First-principles data

Cu2In2STe2Se [P1] by PET-MAD-S 1.6 (machine-learned potential) => energy of mixing from Cu2In2SSe3 and Cu2In2STe3 in the C2 structure 3.128 meV/atom